[r2SCAN+rVV10, against HSE06's band edges] Cd2ZnTe3 (space group Cc), Bi on Te's site: donor energy level below the bottom of the conduction band = 1.54 eV, acceptor ionization energy ΔEA from the valence band edge = 0.62 eV, deepest defect energy level (above the VBM or below the CBM, whichever is closer) = 0.62 eV
[r2SCAN, against HSE06's band edges] polar orthorhombic zirconia, Alᵢ: donor energy level below the bottom of the conduction band = 0.85 eV, acceptor ionization energy ΔEA from the valence band edge = 4.70 eV, deepest defect energy level (above the VBM or below the CBM, whichever is closer) = 1.12 eV
[r2SCAN+rVV10, against HSE06's band edges] Mg₂CdSeS₂ (space group Cmc2₁), Oᵢ: donor energy level below the bottom of the conduction band = 2.83 eV, acceptor ionization energy ΔEA from the valence band edge = 2.47 eV, deepest defect energy level (above the VBM or below the CBM, whichever is closer) = 0.97 eV
[r2SCAN, against HSE06's band edges] α-beryllium oxide, Beᵢ: donor energy level below the bottom of the conduction band = 2.81 eV, deepest defect energy level (above the VBM or below the CBM, whichever is closer) = 3.15 eV
[r2SCAN, against HSE06's band edges] CeNBr (space group P4/nmm), Naᵢ (remark: relaxed again to a c axis 13% longer than its try's): donor energy level below the bottom of the conduction band = 0.40 eV, deepest defect energy level (above the VBM or below the CBM, whichever is closer) = 0.40 eV
[r2SCAN, against HSE06's band edges] MgHgSi₂P₄ (space group I-4), Seᵢ: donor energy level below the bottom of the conduction band = 1.39 eV, deepest defect energy level (above the VBM or below the CBM, whichever is closer) = 0.81 eV
[r2SCAN, against HSE06's band edges] Cu2ZnGeTe4 (space group I-4), interstitial H: donor energy level below the bottom of the conduction band = 0.10 eV, deepest defect energy level (above the VBM or below the CBM, whichever is closer) = 0.10 eV, acceptor ionization energy ΔEA from the valence band edge = 0.44 eV, defect formation energy of interstitial hydrogen in the +1 charge state for EF at the top of the valence band = 1.46 eV
[r2SCAN, against HSE06's band edges] Cu₂ZnGeTeS₃ (space group Cm), W_Cu: donor energy level below the bottom of the conduction band = 0.41 eV, acceptor ionization energy ΔEA from the valence band edge = 0.93 eV, deepest defect energy level (above the VBM or below the CBM, whichever is closer) = 0.42 eV, defect luminescence band maximum = 0.59 eV, classical barrier for nonradiative carrier capture = 0.73 eV
[r2SCAN, against HSE06's band edges] TiSn₇O₁₆ (space group Immm), vanadium at the tin position: donor energy level below the bottom of the conduction band = 1.60 eV, deepest defect energy level (above the VBM or below the CBM, whichever is closer) = 1.60 eV, acceptor ionization energy ΔEA from the valence band edge = 2.93 eV
[r2SCAN+rVV10, against HSE06's band edges] Mg2Sn2AsP3 (space group C2), Ni on Mg's site: donor energy level below the bottom of the conduction band = 1.64 eV, acceptor ionization energy ΔEA from the valence band edge = 1.13 eV, deepest defect energy level (above the VBM or below the CBM, whichever is closer) = 0.78 eV
[r2SCAN+rVV10, against HSE06's band edges] Cu₂HgSiTe₂Se₂ (space group C2), Nᵢ: donor energy level below the bottom of the conduction band = 0.78 eV, acceptor ionization energy ΔEA from the valence band edge = 0.54 eV, deepest defect energy level (above the VBM or below the CBM, whichever is closer) = 0.30 eV
[r2SCAN, against HSE06's band edges] SnGeO4 (space group Cmmm), interstitial Cl: donor energy level below the bottom of the conduction band = 0.72 eV, deepest defect energy level (above the VBM or below the CBM, whichever is closer) = 0.72 eV
[r2SCAN, against HSE06's band edges] MgCdSi₂As₄ (space group I-4), Ni_Si: donor energy level below the bottom of the conduction band = 1.59 eV, acceptor ionization energy ΔEA from the valence band edge = 0.54 eV, deepest defect energy level (above the VBM or below the CBM, whichever is closer) = 0.59 eV, defect luminescence band maximum = 1.13 eV, classical barrier for nonradiative carrier capture = 1.98 eV
[r2SCAN, against HSE06's band edges] gamma-magnesium orthogermanate, Coᵢ: donor energy level below the bottom of the conduction band = 1.64 eV, acceptor ionization energy ΔEA from the valence band edge = 4.80 eV, deepest defect energy level (above the VBM or below the CBM, whichever is closer) = 2.56 eV
[r2SCAN, against HSE06's band edges] calcium thiogallate (space group P2₁/c), P_S: donor energy level below the bottom of the conduction band = 2.41 eV, acceptor ionization energy ΔEA from the valence band edge = 1.65 eV, deepest defect energy level (above the VBM or below the CBM, whichever is closer) = 1.65 eV, defect luminescence band maximum = 1.41 eV, classical barrier for nonradiative carrier capture = 1.05 eV
[r2SCAN+rVV10, against HSE06's band edges] Bi₂Se₂S (space group Pnma), Cl_S: donor energy level below the bottom of the conduction band = 0.04 eV, acceptor ionization energy ΔEA from the valence band edge = 1.50 eV, deepest defect energy level (above the VBM or below the CBM, whichever is closer) = 0.04 eV
[a hydrogen-like model (on r2SCAN's band mass)] diamond-cubic germanium (space group Fd-3m), As_Ge (remark: a hydrogen-like estimate): donor energy level below the bottom of the conduction band = 0.00 eV, deepest defect energy level (above the VBM or below the CBM, whichever is closer) = 0.00 eV
[r2SCAN, against HSE06's band edges] 3C-silicon carbide, Ni_Si: donor energy level below the bottom of the conduction band = 1.32 eV, acceptor ionization energy ΔEA from the valence band edge = 1.36 eV, deepest defect energy level (above the VBM or below the CBM, whichever is closer) = 0.91 eV
[r2SCAN+rVV10, against HSE06's band edges] Ag₂MgSiTe₄ (space group I-42m), Bi_Si: donor energy level below the bottom of the conduction band = 1.32 eV, acceptor ionization energy ΔEA from the valence band edge = 0.66 eV, deepest defect energy level (above the VBM or below the CBM, whichever is closer) = 0.66 eV, defect luminescence band maximum = 0.65 eV, classical barrier for nonradiative carrier capture = 0.85 eV
[r2SCAN, against HSE06's band edges] PZT 80/20 (space group Cm), Sc_Ti: donor energy level below the bottom of the conduction band = 3.64 eV, acceptor ionization energy ΔEA from the valence band edge = 0.35 eV, deepest defect energy level (above the VBM or below the CBM, whichever is closer) = 0.35 eV
[r2SCAN, against HSE06's band edges] Cu2GaAlS4 (space group I-4), interstitial N: donor energy level below the bottom of the conduction band = 2.03 eV, acceptor ionization energy ΔEA from the valence band edge = 1.59 eV, deepest defect energy level (above the VBM or below the CBM, whichever is closer) = 1.02 eV
[a hydrogen-like model (on r2SCAN+rVV10's band mass)] MgZnSn₂As₄ (space group I-4), Beᵢ (remark: a hydrogen-like estimate): donor energy level below the bottom of the conduction band = 0.01 eV, deepest defect energy level (above the VBM or below the CBM, whichever is closer) = 0.02 eV
[r2SCAN, against HSE06's band edges] calcium zinc oxysulfide (space group P6₃mc), In_Ca: donor energy level below the bottom of the conduction band = 1.28 eV, acceptor ionization energy ΔEA from the valence band edge = 2.93 eV, deepest defect energy level (above the VBM or below the CBM, whichever is closer) = 1.28 eV, defect luminescence band maximum = 2.03 eV, classical barrier for nonradiative carrier capture = 1.39 eV
[a hydrogen-like model (on r2SCAN's band mass)] MgZrN2 (space group I41/amd), N vacancy (remark: a hydrogen-like estimate): donor energy level below the bottom of the conduction band = 0.00 eV